Calculations on a neutral Ta-site vacancy (VTa) in Ta<sub>2</sub>Pd<sub>9</sub>Zn (space group P4/mmm) (24-atom simulation cell, with respect to the elemental phases) with BEEF-vdW (remark: doubtful: it includes the strain energy of another functional's geometry) yield a formation energy of 2.2 eV.
Calculations on Zr<sub>2</sub>V<sub>3</sub>Ir (space group P6<sub>3</sub>/mmc) with vdW-DF-C09 (remark: doubtful: it includes the strain energy of another functional's geometry) yield a formation energy of -0.4 eV atom⁻¹.
With r2SCAN meta-GGA, we obtain for substitutional Cl on the O site (ClO) (4-fold site) in orthorhombic LaTiO<sub>3</sub> (space group Pnma) (1/24 substitution) a substitution energy E<sub>sub</sub> of 5.2 eV.
Calculations on Ta<sub>2</sub>WSn (space group Ama2) with WC yield an atomic volume of 18 Å^3/atom.
Calculations on substitutional Sc on the Ta site (ScTa) in cubic double perovskite Sr<sub>2</sub>AlTaO<sub>6</sub> (1/4 substitution) with r2SCAN meta-GGA yield a highest spin magnetic moment among all atomic sites of 0.181 μB.
Calculations on the ZnAl<sub>3</sub>(0 1 0) surface (space group C2/m) (film thickness 4.2 Å) with vdW-DF3-opt1 yield a work function of 4.5 eV.
Calculations on substitutional Zr on the Sc site (ZrSc) in ScCu<sub>2</sub>Si<sub>2</sub> (space group I4/mmm) (1/5 substitution) with DFT-LDA (remark: doubtful: it includes the strain energy of another functional's geometry) yield a substitution energy E<sub>sub</sub> of 0.1 eV.
Calculations on substitutional Ga on the In site (GaIn) (next to 4 Au and 2 Ni) in NiAu<sub>5</sub>In<sub>4</sub> (space group P-1) (1/12 substitution) with DFT (PBEsol) yield a DOS within ~0.4 eV of E<sub>F</sub> of 0.391 states/eV per atom.
Calculations on the perovskite TmMnO<sub>3</sub>(0 0 1) surface (film thickness 5.2 Å) with DFT (PBEsol) yield a magnetic moment per atom of 1.1 μB/atom.
With r2SCAN meta-GGA, we obtain for the RhZn<sub>2</sub>Ga(0 1 0) surface (space group P2<sub>1</sub>/m) (film thickness 8.3 Å) a DOS within ~0.2 eV of E<sub>F</sub> of 0.436 states/eV per atom.
Calculations on a neutral As-site vacancy (VAs) (site 2 of 3) in ordered InP<sub>0.625</sub>As<sub>0.375</sub> (space group P3m1) (periodic cell with 48 atoms) with r2SCAN meta-GGA (remark: doubtful) yield a theoretical largest eigenvalue gap in the neighborhood of the Fermi level of 0.389 eV.
Calculations on ScNi<sub>3</sub>PtAu (space group R3m) with r2SCAN meta-GGA yield a formation energy of -0.5 eV atom⁻¹.